| compound | space group | system | functional | remark | result |
|---|---|---|---|---|---|
| MgZnO2 | Pmc21 | W on Zn's site, an ordered alloy | HSE | - | emission FWHM at room temperature for hole capture in charge state +2 0.73 eV |
| InAl3P4 | P-43m | Bi on P's site, an ordered alloy | HSE | - | full width at half maximum of the emission band at room temperature for electron capture at charge +1 0.30 eV |
| Al7BN8 | Cm | Nb on B's site, an ordered alloy | DD-RSH-CAM | - | full width at half maximum of the emission band at room temperature for electron capture at charge +2 0.71 eV |
| Al₃InAs₄ | P4̄3m, No. 215 | Pt_In center, an ordered alloy | DD-RSH-CAM | - | emission FWHM at room temperature for hole capture in charge state -1 0.29 eV |
| wurtzite CdSe | P63mc | Bi on Se's site | DD-RSH-CAM | this method missed its lab check on levels | emission FWHM at room temperature for hole capture in charge state -1 0.32 eV |
| bixbyite Sc₂O₃ | - | Br_O center | HSE | this method missed its lab check on levels | emission FWHM at room temperature for hole capture in charge state 0 0.67 eV |
| AlInP₂ | P4̄m2, No. 115 | Pb_In center | DD-RSH-CAM | this method missed its lab check on levels | emission FWHM at room temperature for hole capture in charge state 0 0.29 eV |
| trigonal YOF | - | Ag_Y center | HSE | - | full width at half maximum of the emission band at room temperature for electron capture at charge -1 0.73 eV |
| Zn₃MgSe₄ | P4̄3m, No. 215 | Ru_Zn center, an ordered alloy | DD-RSH-CAM | - | full width at half maximum of the emission band at room temperature for electron capture at charge +1 0.29 eV |
| CdMg₃Te₄ | P4̄3m, No. 215 | Gd_Cd center, an ordered alloy | DD-RSH-CAM | a lower state may be missing; a charge may not be stable; this method missed its lab check on levels | emission FWHM at room temperature for hole capture in charge state 0 0.48 eV |
| rhombohedral Bi2Te3 | R-3m | interstitial Ru | HSE | a lower state may be missing; a charge may not be stable; this method missed its lab check on levels | emission FWHM at room temperature for hole capture in charge state +1 0.20 eV |
| Al₈SbAs₇ | F4̄3m, No. 216 | Pb_Al center, an ordered alloy, on the 16e site with 4 As neighbours at a mean 2.48 Å | HSE | this method missed its lab check on levels | emission FWHM at room temperature for hole capture in charge state 0 0.25 eV |
| Zn₇MgSe₈ | F4̄3m, No. 216 | Taᵢ center, an ordered alloy | DD-RSH-CAM | a lower state may be missing; this method missed its lab check on levels | full width at half maximum of the emission band at room temperature for electron capture at charge +3 0.28 eV |
| Ge₄Se₃S | P1̄, No. 2 | In_Ge center, an ordered alloy, on the 2i site with 1 S + 2 Se neighbours at a mean 2.53 Å | DD-RSH-CAM | a charge may not be stable; this method missed its lab check on levels | full width at half maximum of the emission band at room temperature for electron capture at charge 0 0.26 eV |
| ScAl7N8 | Cm | Mn on Sc's site, an ordered alloy | DD-RSH-CAM | this method missed its lab check on levels | full width at half maximum of the emission band at room temperature for electron capture at charge 0 0.69 eV |
| hexagonal La₂O₃ | P3̄m1, No. 164 | Au_La center | HSE | the carriers may be the host's own; a charge may not be stable | full width at half maximum of the emission band at room temperature for electron capture at charge +3 0.84 eV |
| ZrSiO4 | I41/amd | interstitial N | DD-RSH-CAM | a lower state may be missing; this method missed its lab check on levels | emission FWHM at room temperature for hole capture in charge state -1 0.92 eV |
| normal spinel Al₂MgO₄ | - | Ce_Mg center | HSE | not checked against measurements | full width at half maximum of the emission band at room temperature for electron capture at charge +2 0.81 eV |
| γ-InSe | - | Crᵢ center | DD-RSH-CAM | a lower state may be missing; this method missed its lab check on levels | full width at half maximum of the emission band at room temperature for electron capture at charge +2 0.23 eV |
| rhombohedral AlLaO₃ | - | Znᵢ center | HSE | a lower state may be missing; this method missed its lab check on levels | emission FWHM at room temperature for hole capture in charge state +1 0.60 eV |
| AlGa₇As₈ | F4̄3m, No. 216 | Ba_Ga center, an ordered alloy, on the 24g site with 4 As neighbours at a mean 2.46 Å | HSE | not checked against measurements | full width at half maximum of the emission band at room temperature for electron capture at charge 0 0.31 eV |
| corundum-type Ga₂O₃ | - | Ba_Ga center | HSE | not checked against measurements | full width at half maximum of the emission band at room temperature for electron capture at charge 0 0.75 eV |
| α-CaF₂ | - | Re_Ca center | DD-RSH-CAM | - | emission FWHM at room temperature for hole capture in charge state +1 0.85 eV |
| zinc-blende ZnSe | F4̄3m, No. 216 | Pd_Zn center | HSE | - | emission FWHM at room temperature for hole capture in charge state -1 0.28 eV |